Simulation summary

r2SCAN+rVV10 gives one NH3 molecule in sp²-bonded amorphous BN (transition structure at the limiting constriction of one cell, 8 B/8 N ring, centered 1.71 Å from the closest atom of the pristine network, d_min(H–B) = 1.95 Å) (remark: the glass is a bond-switching model; for the intact gas, which may also react with the glass; a lower path may be missing) a Bader charge of the molecule of 0.00 e, a longest bond length in the molecule of 1.015 Å, a largest displacement of an atom of the glass of 0.81 Å and a strain energy of the glass of 1.28 eV.

DFT-r2SCAN gives an O atom (bonded to 2 In and 1 Ga; 3.56 Å from the defect) at an O vacancy holding one H (charge -1; as H on metal; the missing O was bonded to 1 In and 2 Ga; nearest metals Ga at 1.9 Å, Ga at 2.0 Å, In at 2.2 Å, In at 3.1 Å and Ga at 3.2 Å) in a-In-Ga-O (cation ratio In:Ga = 1:1) (remark: such values missed their lab check; a learned potential made the glass; it may ionize in a larger cell; metals trap two of the electrons, and in HSE06 such forms are almost never as stable as charge +1) a quadrupole coupling C_Q of ¹⁷O of -2.60 MHz and a field-gradient asymmetry η of 0.52.

RPBE//rev-vdW-DF2 gives CCHCHCHC_ads on copper (111) (remark: the same calculation in rev-vdW-DF2 missed its lab check) a formation energy (against CH4(g) and H2(g)) of 9.01 eV.

rev-vdW-DF2//r2SCAN+rVV10 predicts that the reaction O-SiH(NMe2)2* + H2O2 → O-Si(NMe2)2(OH)* + H2O (oxidant's insertion; following O-H* + SiH(NMe2)3 → O-SiH(NMe2)2* + HNMe2; the grafted Si is bonded to one O of the surface) on hydroxylated α-cristobalite SiO2(101) with 4.9 single silanols per nm² (cell cross-section 1.63 nm² parallel to the surface) (remark: not checked against measurements) has an adsorption energy before reaction (negative if bound) of -0.65 eV, a reaction energy (from the separated reactants to the separated products) of -4.37 eV, a reaction energy (from the separated reactants to the separated products, at the best site found) of -4.45 eV, a reaction energy (from the separated reactants to the adsorbed products, before desorption) of -5.03 eV and a desorption energy of the gaseous product of 0.66 eV.

rev-vdW-DF2 gives CH_ads on rhodium (111) a net Bader charge on the adsorbate of -0.28 e, a work function change on adsorption (one adsorbate per 1.01 nm²) of -0.18 eV and a highest harmonic wavenumber of the adsorbate of 2956 cm-1.

ωB97X-D3(BJ) gives gaseous ZnMe(OCH2CF3) (name: methyl(2,2,2-trifluoroethoxo)zinc) a zero-point energy of 2.268 eV.

RPBE on r2SCAN geometries predicts that Ga diffusing by the vacancy mechanism in TiSi2 (titanium disilicide) (No. 70) (on the Si sublattice, in a pair with one Si vacancy, cell setting with a < b < c) (remark: not checked against measurements; activation energies built on it missed their lab check) has a migration barrier (within the (001) plane) of 0.65 eV, a upper bound on the migration barrier (in all three dimensions) of 0.77 eV and a top of the highest hop in which the guest moves (above the lowest guest-vacancy pair) of 0.62 eV.

CCSD(T)//ωB97X-D3(BJ) predicts that the gas-phase dissociative ionization e⁻ + SiFCl2I → SiFCl2 + I⁺ + 2 e⁻ (remark: not checked against measurements) has a thermochemical threshold energy at 0 K of 13.43 eV.

DFT-PBEsol predicts that LiNbO3 (lithium niobate) (No. 161) (structure type LiNbO3, compressive load ∥ [0001], other σij = 0) (remark: past the first instability in r2SCAN) has a true compressive stress (at 28.5% compressive strain) of 51.9 GPa, a true compressive stress (at 29% compressive strain) of 52.6 GPa, a true compressive stress (at 29.5% compressive strain) of 53.2 GPa and a true compressive stress (at 30% compressive strain) of 54.4 GPa.

DFT-r2SCAN gives an O atom (bonded to 1 In and 2 Ga; 3.83 Å from the defect) at an O vacancy holding one H (charge +1; as H on metal; the missing O was bonded to 2 Ga and 1 Zn; nearest metals Ga at 1.9 Å, Zn at 1.9 Å, Ga at 2.4 Å, Ga at 2.4 Å and Ga at 3.4 Å) in amorphous In-Ga-Zn-O (In:Ga:Zn = 2:1:1) (remark: not checked against measurements; a learned potential made the glass; without the cell's charged background, about 0.2 eV higher per unit of positive charge; with the core hole its sign may differ) an initial-state O 1s binding-energy shift (relative to its element's mean in the defect-free film) of -0.41 eV and an initial-state O 1s binding-energy shift (relative to the same atom without the defect) of 0.04 eV.

r2SCAN+rVV10 predicts that a 3-atom Mo cluster on W(110), with half a layer of O in threefold hollows (2×1) (lowest form found, including any reaction with the surface) (remark: this method missed its lab check; it reacts with the surface, and a lower structure may well be missing) has a binding energy per atom against isolated adatoms (positive if bound) of 1.49 eV, an energy per atom relative to the bulk metal of 0.87 eV and a binding energy per atom against free atoms (positive if bound) of 5.12 eV.

HSE06 + transition-state theory with a kT/h prefactor predicts that a C dangling bond (backed by three Si) near the interface of SiO2 on the polar faces of 4H-SiC (0.8 Å into the 4H-SiC from interface 2, the C face, (000-1), of 4H-SiC against SiO2, total charge +1, reaction: among the atoms of C-H + H in a bond of the channel, a step that breaks C-H and Si-H and forms C-H and C-Si) (remark: one path at one site in one model; a more direct path may be much lower; the products have a lower arrangement; this method missed its lab check) has a log10 of the zero-point-corrected reverse rate per second (at 125 °C) of 3.2 and a log10 of the zero-point-corrected reverse rate per second (at 400 °C) of 7.4.

HSE06 ΔSCF on r2SCAN geometries predicts that a metal with a share of the trapped electrons at an O vacancy holding one H (charge -1; with two electrons trapped on metals) in amorphous In2O3 (remark: not checked against measurements; a learned potential made the glass; without the cell's charged background, about 0.2 eV higher per unit of positive charge; most sites may ionize in a larger cell; some sites include a lasting rearrangement of the glass; most sites are probably less stable than at charge +1) has a core-level In 3d binding-energy shift (relative to its element's mean in the defect-free film, mean over 5 sites where that is In) of -0.40 eV, a core-level In 3d binding-energy shift (relative to its element's mean in the defect-free film, lowest of 5 sites where that is In) of -0.68 eV and a core-level In 3d binding-energy shift (relative to its element's mean in the defect-free film, highest of 5 sites where that is In) of -0.08 eV.

r2SCAN+rVV10 gives Cl2 on bare CoSi2(111) terminated by a Si-Co-Si trilayer (coverage 0.91 per nm², reacted: split into 2 × Cl (on Co and Si), 1 Cl-Cl bond opened) a shortest bond from adsorbate Cl to surface Co of 2.39 Å and a shortest bond from adsorbate Cl to surface Si of 2.15 Å.

CCSD(T)//ωB97X-D3(BJ) predicts that the gas-phase dissociation GeH2(PMe3) → GeH(PMe3) + H (remark: not checked against measurements) has a bond dissociation energy at 0 K of 2.97 eV.

r2SCAN with HSE06 band edges gives Mn incorporated on the Zr sublattice (Mn_Zr) in monoclinic zirconium dioxide (No. 14) (remark: less sure for a partly filled d or f shell; a charge may not be stable; the host's gap may be too narrow; this method missed its lab check) a transition level above valence band (+1/0) of 0.70 eV and a transition level below conduction band (+1/0) of 4.51 eV.